orthorhombic perovskite barium titanium oxide / r2SCAN / electron mass (along a): 0.66 m_e / electron mass (along c): 1.2 m_e / electron mass (along b): 1.7 m_e; vs experiment: BaTiO3 (phase not stated): electron mass 10 m_e (smallest effective mass, slightly oxygen-deficient)